{"compound": "Ta₃Mn₈Si", "space_group": "P3m1, no. 156", "method": "r²SCAN", "plasma frequency [eV]": 1.20, "rms Fermi velocity [×10⁵ m/s]": 0.97, "resistivity times mean free path [×10⁻¹⁶ Ω m²]": 36.4, "lowest plasma frequency [eV]": 1.16, "highest plasma frequency [eV]": 1.22, "resistivity times mean free path along best axis [×10⁻¹⁶ Ω m²]": 35.8}
{"compound": "Pd₈Cu₂Te", "space_group": "C2/m, no. 12", "method": "r²SCAN", "plasma frequency [eV]": 3.61, "rms Fermi velocity [×10⁵ m/s]": 3.93, "resistivity times mean free path [×10⁻¹⁶ Ω m²]": 16.2, "lowest plasma frequency [eV]": 3.20, "highest plasma frequency [eV]": 3.91, "resistivity times mean free path along best axis [×10⁻¹⁶ Ω m²]": 14.6}
{"compound": "ZrNbFe₂", "space_group": "Fm3̄m, no. 225", "method": "r²SCAN", "plasma frequency [eV]": 3.91, "rms Fermi velocity [×10⁵ m/s]": 3.50, "resistivity times mean free path [×10⁻¹⁶ Ω m²]": 11.9}
{"compound": "PdPtAg2", "space_group": "R3m", "method": "r²SCAN", "plasma frequency [eV]": 6.58, "rms Fermi velocity [×10⁵ m/s]": 7.68, "resistivity times mean free path [×10⁻¹⁶ Ω m²]": 9.31, "lowest plasma frequency [eV]": 5.28, "highest plasma frequency [eV]": 7.14, "resistivity times mean free path along best axis [×10⁻¹⁶ Ω m²]": 7.68}
{"compound": "Ag₂SbAsSe₄", "space_group": "Imma, no. 74", "method": "r²SCAN", "plasma frequency [eV]": 1.09, "rms Fermi velocity [×10⁵ m/s]": 3.77, "resistivity times mean free path [×10⁻¹⁶ Ω m²]": 169, "lowest plasma frequency [eV]": 0.94, "highest plasma frequency [eV]": 1.34, "resistivity times mean free path along best axis [×10⁻¹⁶ Ω m²]": 128}
{"compound": "Tc₂As₃", "space_group": "P1̄, no. 2", "method": "r²SCAN", "plasma frequency [eV]": 1.29, "rms Fermi velocity [×10⁵ m/s]": 1.85, "resistivity times mean free path [×10⁻¹⁶ Ω m²]": 59.5, "lowest plasma frequency [eV]": 0.86, "highest plasma frequency [eV]": 1.67, "resistivity times mean free path along best axis [×10⁻¹⁶ Ω m²]": 37.6}
{"compound": "V₇Sn", "space_group": "I4/mmm, no. 139", "method": "r²SCAN", "plasma frequency [eV]": 3.00, "rms Fermi velocity [×10⁵ m/s]": 2.33, "resistivity times mean free path [×10⁻¹⁶ Ω m²]": 14.0, "lowest plasma frequency [eV]": 2.28, "highest plasma frequency [eV]": 3.31, "resistivity times mean free path along best axis [×10⁻¹⁶ Ω m²]": 11.7}
{"compound": "pyrochlore Y₂Rh₂O₇", "method": "r²SCAN", "plasma frequency [eV]": 1.50, "rms Fermi velocity [×10⁵ m/s]": 1.93, "resistivity times mean free path [×10⁻¹⁶ Ω m²]": 43.9, "spin polarisation of current [%]": -100}
{"compound": "Mg₂Ni₃Ge₂", "space_group": "R3m, no. 160", "method": "r²SCAN", "plasma frequency [eV]": 4.83, "rms Fermi velocity [×10⁵ m/s]": 5.06, "resistivity times mean free path [×10⁻¹⁶ Ω m²]": 11.9, "lowest plasma frequency [eV]": 4.20, "highest plasma frequency [eV]": 5.12, "resistivity times mean free path along best axis [×10⁻¹⁶ Ω m²]": 11.1}
{"compound": "Ca₄Au₅Zn₃", "space_group": "Pm, no. 6", "method": "r²SCAN", "plasma frequency [eV]": 4.61, "rms Fermi velocity [×10⁵ m/s]": 5.89, "resistivity times mean free path [×10⁻¹⁶ Ω m²]": 14.5, "lowest plasma frequency [eV]": 4.09, "highest plasma frequency [eV]": 5.32, "resistivity times mean free path along best axis [×10⁻¹⁶ Ω m²]": 11.5}
{"compound": "La₂₁Fe₈C₁₂Sb₇", "space_group": "Fm3̄m, no. 225", "method": "r²SCAN", "plasma frequency [eV]": 0.70, "rms Fermi velocity [×10⁵ m/s]": 1.04, "resistivity times mean free path [×10⁻¹⁶ Ω m²]": 117}
{"compound": "Y₃MnGa₃", "space_group": "C2/m, no. 12", "method": "r²SCAN", "plasma frequency [eV]": 2.13, "rms Fermi velocity [×10⁵ m/s]": 2.95, "resistivity times mean free path [×10⁻¹⁶ Ω m²]": 34.8, "lowest plasma frequency [eV]": 1.35, "highest plasma frequency [eV]": 2.79, "resistivity times mean free path along best axis [×10⁻¹⁶ Ω m²]": 21.0}
{"compound": "ScAgGa₂", "space_group": "Cmcm, no. 63", "method": "r²SCAN", "plasma frequency [eV]": 4.32, "rms Fermi velocity [×10⁵ m/s]": 5.77, "resistivity times mean free path [×10⁻¹⁶ Ω m²]": 16.2, "lowest plasma frequency [eV]": 3.85, "highest plasma frequency [eV]": 4.93, "resistivity times mean free path along best axis [×10⁻¹⁶ Ω m²]": 13.1}
{"compound": "BaIrZn₃", "space_group": "P4/nmm, no. 129", "method": "r²SCAN", "plasma frequency [eV]": 4.42, "rms Fermi velocity [×10⁵ m/s]": 5.81, "resistivity times mean free path [×10⁻¹⁶ Ω m²]": 16.9, "lowest plasma frequency [eV]": 4.22, "highest plasma frequency [eV]": 4.52, "resistivity times mean free path along best axis [×10⁻¹⁶ Ω m²]": 16.7}
{"compound": "YSc₂Mg₂", "space_group": "Cmcm, no. 63", "method": "r²SCAN", "plasma frequency [eV]": 2.67, "rms Fermi velocity [×10⁵ m/s]": 2.64, "resistivity times mean free path [×10⁻¹⁶ Ω m²]": 20.1, "lowest plasma frequency [eV]": 1.64, "highest plasma frequency [eV]": 3.07, "resistivity times mean free path along best axis [×10⁻¹⁶ Ω m²]": 15.3}
{"compound": "Ba₂MgIn₄Sn₃", "space_group": "P4̄m2, no. 115", "method": "r²SCAN", "plasma frequency [eV]": 4.12, "rms Fermi velocity [×10⁵ m/s]": 7.93, "resistivity times mean free path [×10⁻¹⁶ Ω m²]": 24.7, "lowest plasma frequency [eV]": 1.23, "highest plasma frequency [eV]": 4.97, "resistivity times mean free path along best axis [×10⁻¹⁶ Ω m²]": 17.3}
{"compound": "MoCrCoIr", "space_group": "Pmmm, no. 47", "method": "r²SCAN", "plasma frequency [eV]": 5.51, "rms Fermi velocity [×10⁵ m/s]": 4.32, "resistivity times mean free path [×10⁻¹⁶ Ω m²]": 7.86, "lowest plasma frequency [eV]": 4.71, "highest plasma frequency [eV]": 5.97, "resistivity times mean free path along best axis [×10⁻¹⁶ Ω m²]": 6.49}
{"compound": "LaMg₆Sn₂", "space_group": "P4/mmm, no. 123", "method": "r²SCAN", "plasma frequency [eV]": 4.09, "rms Fermi velocity [×10⁵ m/s]": 6.58, "resistivity times mean free path [×10⁻¹⁶ Ω m²]": 21.1, "lowest plasma frequency [eV]": 3.87, "highest plasma frequency [eV]": 4.51, "resistivity times mean free path along best axis [×10⁻¹⁶ Ω m²]": 18.0}
{"compound": "YSc₂HfN₄", "space_group": "P2/m, no. 10", "method": "r²SCAN", "plasma frequency [eV]": 4.99, "rms Fermi velocity [×10⁵ m/s]": 8.81, "resistivity times mean free path [×10⁻¹⁶ Ω m²]": 17.5, "lowest plasma frequency [eV]": 4.85, "highest plasma frequency [eV]": 5.07, "resistivity times mean free path along best axis [×10⁻¹⁶ Ω m²]": 16.8}
{"compound": "Fe₄Ni₃", "space_group": "P6/mmm, no. 191", "method": "r²SCAN", "plasma frequency [eV]": 5.69, "rms Fermi velocity [×10⁵ m/s]": 5.51, "resistivity times mean free path [×10⁻¹⁶ Ω m²]": 10.6, "lowest plasma frequency [eV]": 5.63, "highest plasma frequency [eV]": 5.82, "resistivity times mean free path along best axis [×10⁻¹⁶ Ω m²]": 8.81}
{"compound": "MnAu6Ge", "space_group": "I4/mmm", "method": "r²SCAN", "plasma frequency [eV]": 5.80, "rms Fermi velocity [×10⁵ m/s]": 8.75, "resistivity times mean free path [×10⁻¹⁶ Ω m²]": 13.6, "lowest plasma frequency [eV]": 5.05, "highest plasma frequency [eV]": 6.15, "resistivity times mean free path along best axis [×10⁻¹⁶ Ω m²]": 12.4}
{"compound": "Ta₂Cr₃Co", "space_group": "R3̄m, no. 166", "method": "r²SCAN", "plasma frequency [eV]": 3.98, "rms Fermi velocity [×10⁵ m/s]": 3.40, "resistivity times mean free path [×10⁻¹⁶ Ω m²]": 11.1, "lowest plasma frequency [eV]": 3.89, "highest plasma frequency [eV]": 4.02, "resistivity times mean free path along best axis [×10⁻¹⁶ Ω m²]": 11.0}
{"compound": "ThPa₂O₆", "space_group": "P3̄m1, no. 164", "method": "r²SCAN", "plasma frequency [eV]": 1.46, "rms Fermi velocity [×10⁵ m/s]": 2.02, "resistivity times mean free path [×10⁻¹⁶ Ω m²]": 51.1, "lowest plasma frequency [eV]": 0.38, "highest plasma frequency [eV]": 1.76, "resistivity times mean free path along best axis [×10⁻¹⁶ Ω m²]": 34.8}
{"compound": "ScPd8In2", "space_group": "C2/m", "method": "r²SCAN", "plasma frequency [eV]": 3.94, "rms Fermi velocity [×10⁵ m/s]": 4.84, "resistivity times mean free path [×10⁻¹⁶ Ω m²]": 16.9, "lowest plasma frequency [eV]": 3.68, "highest plasma frequency [eV]": 4.19, "resistivity times mean free path along best axis [×10⁻¹⁶ Ω m²]": 15.8}
{"compound": "LaY2Mg6", "space_group": "P6/mmm", "method": "r²SCAN", "plasma frequency [eV]": 3.74, "rms Fermi velocity [×10⁵ m/s]": 4.36, "resistivity times mean free path [×10⁻¹⁶ Ω m²]": 16.3, "lowest plasma frequency [eV]": 3.10, "highest plasma frequency [eV]": 4.77, "resistivity times mean free path along best axis [×10⁻¹⁶ Ω m²]": 10.1}
{"compound": "La₂Pd₄GaGe₃", "space_group": "P4̄m2, no. 115", "method": "r²SCAN", "plasma frequency [eV]": 4.24, "rms Fermi velocity [×10⁵ m/s]": 4.80, "resistivity times mean free path [×10⁻¹⁶ Ω m²]": 14.3, "lowest plasma frequency [eV]": 2.98, "highest plasma frequency [eV]": 4.74, "resistivity times mean free path along best axis [×10⁻¹⁶ Ω m²]": 11.4}
{"compound": "ScNiZn₂", "space_group": "F4̄3m, no. 216", "method": "r²SCAN", "plasma frequency [eV]": 5.29, "rms Fermi velocity [×10⁵ m/s]": 5.16, "resistivity times mean free path [×10⁻¹⁶ Ω m²]": 9.50}
{"compound": "TiV₃W₄", "space_group": "Pmmm, no. 47", "method": "r²SCAN", "plasma frequency [eV]": 6.53, "rms Fermi velocity [×10⁵ m/s]": 4.86, "resistivity times mean free path [×10⁻¹⁶ Ω m²]": 6.21, "lowest plasma frequency [eV]": 5.64, "highest plasma frequency [eV]": 7.48, "resistivity times mean free path along best axis [×10⁻¹⁶ Ω m²]": 4.75}
{"compound": "Nb₂MnRh₃", "space_group": "Cmmm, no. 65", "method": "r²SCAN", "plasma frequency [eV]": 4.80, "rms Fermi velocity [×10⁵ m/s]": 4.97, "resistivity times mean free path [×10⁻¹⁶ Ω m²]": 11.4, "lowest plasma frequency [eV]": 4.23, "highest plasma frequency [eV]": 5.23, "resistivity times mean free path along best axis [×10⁻¹⁶ Ω m²]": 9.59}
{"compound": "NiB", "space_group": "Cmcm, no. 63", "method": "r²SCAN", "plasma frequency [eV]": 5.09, "rms Fermi velocity [×10⁵ m/s]": 5.47, "resistivity times mean free path [×10⁻¹⁶ Ω m²]": 10.9, "lowest plasma frequency [eV]": 4.30, "highest plasma frequency [eV]": 5.72, "resistivity times mean free path along best axis [×10⁻¹⁶ Ω m²]": 8.69}
{"compound": "Fe₂GeP", "space_group": "P2₁/c, no. 14", "method": "r²SCAN", "plasma frequency [eV]": 1.31, "rms Fermi velocity [×10⁵ m/s]": 1.23, "resistivity times mean free path [×10⁻¹⁶ Ω m²]": 40.5, "lowest plasma frequency [eV]": 1.21, "highest plasma frequency [eV]": 1.45, "resistivity times mean free path along best axis [×10⁻¹⁶ Ω m²]": 35.9}
{"compound": "PaAs", "space_group": "Fm3̄m, no. 225", "method": "r²SCAN", "plasma frequency [eV]": 2.43, "rms Fermi velocity [×10⁵ m/s]": 2.58, "resistivity times mean free path [×10⁻¹⁶ Ω m²]": 25.1}